First-principles data

Calculations on Hf₂TiVO₈ (hafnium titanium vanadium oxide) (P2, no. 3) (uniaxial strain ∥ [010]: -1.2%) with PBEsol (remark: doubtful) yield a density of states within about 0.4 eV of the Fermi level of 0.275 states/eV per atom and a spin polarisation near the Fermi level of 97.03 %.

Calculations on TiTaGeSi₃ (C222, no. 21) with LDA+SOC yield a density of states within about 0.4 eV of the Fermi level of 0.304 states/eV per atom.